Computed values

cubic Mn3GaN (Pm-3m, no. 221) by PBEsol -> mean atomic volume 10 Å^3/atom